{"formula": "YFeGe", "sg": "I4/mmm", "case": "Pb substituting for Ge, 1 in 10", "xc": "PBEsol+DMFT", "largest long-lived d-shell local moment in the paramagnetic state [μ_B]": 0.489, "largest instantaneous d-electron local moment [μ_B]": 1.822}
{"formula": "ScHfIrPd", "sg": "F-43m", "case": "neutral Hf antisite on the Pd site (HfPd), supercell size: 32 atoms, reference: pure elements", "xc": "MS1", "remark": "doubtful: it includes the strain energy of another functional's geometry", "E_form [eV]": 2.9}
{"formula": "Rb2SrSn2Se4", "sg": "C2/m", "case": "(100) slab, thickness t = 7.9 Å", "xc": "TM", "computed energy band gap [eV]": 1.5}
{"formula": "Al6AsSb5", "sg": "Cm", "case": "neutral As antisite on the Al site (AsAl) (site 5 of 6), supercell size: 48 atoms, reference: pure elements", "xc": "LDA", "remark": "doubtful: it includes the strain energy of another functional's geometry", "E_form [eV]": 1.5}